amorphous InGaZnO4 of low density (5.53 g/cm³), O atom (neighbours Zn at 1.85 Å (which has 4 O), In at 2.11 Å (4 O), In at 2.15 Å (6 O); 2.87 Å from the defect) at an O vacancy (charge +1; the missing O was bonded to 2 In and 1 Ga; nearest metals In at 1.9 Å, In at 2.2 Å, Ga at 2.9 Å, Ga at 3.2 Å and Zn at 3.2 Å) by HSE06 on r2SCAN geometries (remark: not checked against measurements; a learned potential made the glass; this form is never the stable one in HSE06) -> ¹⁷O isotropic hyperfine coupling constant -58.7 MHz, ¹⁷O hyperfine principal value (smallest in magnitude) -46.2 MHz, ¹⁷O hyperfine coupling A_yy (intermediate-magnitude principal value) -46.5 MHz, ¹⁷O hyperfine tensor eigenvalue of greatest magnitude -83.6 MHz